single Na adatom on one-layer MoSe2; transition-state theory on r²SCAN+rVV10 (remark: this method missed its lab check on barriers; may depend on the cell and k-mesh); site-to-site jump frequency per path along the easiest direction at 25 °C 3.9e+10 s⁻¹; site-to-site jump frequency per path along the easiest direction at 100 °C 9e+10 s⁻¹
NbSi2 (P6222), interstitial Li; optB86b-vdW on r²SCAN geometries (remark: not checked against measurements); E_sol(Li) vs. bulk Li 2.30 eV
a bilayer of HfSSe (Se-Hf-S from the bottom) on HfSSe (S-Hf-Se from the bottom) sliding from AbC AbC to AbC BcA stacking, sites lettered from the bottom, anions in capitals; r²SCAN+rVV10 (remark: not checked against measurements); peak sliding shear stress from the AbC AbC stacking configuration 440 MPa
a-GaZnO (Ga:Zn = 1:1), Zn atom (bonded to 4 O at 1.88 to 2.07 Å), melt-quench model no. 3, without defects; r2SCAN meta-GGA (remark: such values missed their lab check; a learned potential made the glass); zinc-67 quadrupolar coupling C_Q 23.9 MHz; EFG asymmetry parameter η 0.24
a-In–Ga–Zn–O with cation ratio In:Ga:Zn = 2:3:1, O atom (neighbours Zn at 1.91 Å (which has 4 O), In at 2.09 Å (5 O), In at 2.11 Å (5 O); 2.46 Å from the defect) at an O vacancy (charge 0; the missing O was bonded to 2 In and 1 Ga; nearest metals Ga at 1.5 Å, In at 1.7 Å, In at 2.5 Å, Ga at 2.8 Å and Zn at 3.1 Å); r²SCAN ΔSCF (remark: not checked against measurements; a learned potential made the glass); E_B(O 1s) − ⟨E_B(O 1s, defect-free film)⟩ -0.07 eV
bilayer ZnBr2 of CdI2 type with parallel layers in AbC/AbC stacking, bottom-up stacking notation, uppercase anions; rev-vdW-DF2 with spin-orbit coupling (remark: not checked against measurements); absolute Γ-point VBM position (referenced to the vacuum above) -6.968 eV; layer-resolved VBM weight (layer 1, numbered bottom to top) 50 %; layer-resolved VBM weight (layer 2, numbered bottom to top) 50 %; vacuum-aligned CBM at the Gamma point (top-side vacuum reference) -3.879 eV; layer 1 contribution to the CBM (layers counted from the bottom) 50 %; layer 2 contribution to the CBM (layers counted from the bottom) 50 %
reaction [CH3][N]1[Si]2[N]([CH3])[C]12[CH3]* → cyclo[C(CH3)(NCH3)N(CH3)Si]* on Ni/Si-terminated NiSi(010) (axes b < a < c); optB88-vdW//rev-vdW-DF2 (remark: not checked against measurements; a bond is so stretched that an adsorbate may be little more than its pieces); surface reaction energy ΔE, each adsorbate in its own cell 0.31 eV
a-InGaO (In:Ga = 3:1), O atom (bonded to 4 In; 3.91 Å from the defect) at interstitial H (charge +1; as a hydroxyl; nearest metals Ga at 2.2 Å, In at 2.6 Å, In at 3.0 Å, Ga at 3.1 Å and In at 3.2 Å); HSE06 on r²SCAN geometries (remark: such values missed their lab check; a learned potential made the glass); NQCC C_Q for ¹⁷O -3.19 MHz